{"formula": "isolated neutral B–Xe diatomic system", "case": "lowest electronic state found, relative to the separated-atom limit", "xc": "scalar-relativistic r²SCAN", "remark": "not checked against measurements", "interaction energy ΔE_int at 0.45 Å [eV]": 812.5, "interaction energy ΔE_int at 0.5 Å [eV]": 615.2, "interaction energy ΔE_int at 0.6 Å [eV]": 362.0, "interaction energy ΔE_int at 0.7 Å [eV]": 223.3, "interaction energy ΔE_int at 0.8 Å [eV]": 145.1, "interaction energy ΔE_int at 0.9 Å [eV]": 98.00}
{"formula": "N_O in amorphous In-Zn oxide (In:Zn = 1:1)", "case": "for EF at the conduction band minimum and ½N₂ and ½O₂ reservoirs, at the oxygen site formerly bound to zinc at 1.87 and 1.95 Å and indium at 2.03 Å", "xc": "HSE06", "remark": "a learned potential made the glass; not checked against measurements, and a related check on crystals missed; a single hole may be bound too weakly; one site in one model", "defect formation energy, q = 0 [eV]": 4.40}
{"formula": "a-InGaZnO (In:Ga:Zn = 4:1:1)", "case": "O atom (bonded to 4 In; 2.99 Å from the defect) at an O vacancy (charge 0; the missing O was bonded to 3 In and 1 Zn; nearest metals Zn at 1.9 Å, In at 2.0 Å, In at 2.1 Å, In at 2.3 Å and In at 3.7 Å)", "xc": "r²SCAN", "remark": "such values missed their lab check; a learned potential made the glass; it may ionize in a larger cell", "¹⁷O NMR quadrupolar coupling parameter C_Q [MHz]": 1.46, "EFG tensor asymmetry": 0.78}
{"formula": "Al₂O₃(0001) (α phase, clean surface)", "case": "O atom (in C2F3O2; bonded to C, and to Al of the surface) of reacted CF3COOH (split into C2F3O2 (on Al) and H (on O)), surface concentration Γ = 0.73 nm⁻²", "xc": "r²SCAN+rVV10", "remark": "other products may be lower", "O-C bond distance [angstrom]": 1.28, "O(adsorbate)-Al(surface) bond distance [angstrom]": 1.84, "height relative to the topmost heavy atom of the surface before adsorption [angstrom]": 2.2}
{"formula": "antipolar orthorhombic (Pbca) HfO2 with Ce on 12.5% of the cation sites", "case": "stress-free, one quasi-random Hf28Ce4O64 cell", "xc": "r²SCAN", "shortest axis of the pseudocubic unit cell [angstrom]": 5.068, "median of the three pseudocubic lattice parameters [angstrom]": 5.119, "long-axis lattice parameter of the pseudocubic cell [angstrom]": 5.269}
{"formula": "gas-phase reaction Al(hfac)(CH3)2 → Al(CF2C(O)CHC(CF3)O)(CH3) + CH3F", "case": "hfac: hexafluoroacetylacetonate", "xc": "PBE0-D3(BJ)", "remark": "not checked against measurements", "enthalpy of reaction at 298 K [kJ/mol]": 142.9, "molar reaction entropy at 298 K, 1 bar [J/(mol K)]": 160}
{"formula": "gaseous PEt", "case": "name: ethylphosphorus", "xc": "binary-encounter-Bethe (BEB) theory on Hartree-Fock orbitals with an ωB97M-V threshold", "remark": "not checked against measurements", "total electron-impact ionization cross section Q_ion(10 eV) [Å²]": 0.336, "total electron-impact ionization cross section Q_ion(12 eV) [Å²]": 0.951, "total electron-impact ionization cross section Q_ion(15 eV) [Å²]": 2.04, "total electron-impact ionization cross section Q_ion(20 eV) [Å²]": 4.16, "total electron-impact ionization cross section Q_ion(30 eV) [Å²]": 7.08, "total electron-impact ionization cross section Q_ion(50 eV) [Å²]": 9.19}
{"formula": "formation of CH₃CCH* and an adsorbed hydrogen atom from CH₃CHCH* on silicon-terminated C49-type TiSi₂(021) (Miller indices for a < c < b)", "xc": "harmonic transition-state theory on rev-vdW-DF2", "remark": "this method missed its lab check on barriers", "200 °C forward rate constant, log10(k/s⁻¹)": 4.0, "300 °C forward rate constant, log10(k/s⁻¹)": 5.5, "400 °C forward rate constant, log10(k/s⁻¹)": 6.6, "log10(k_rev/s⁻¹) at 300 °C, per site at unit coverages": 7.2}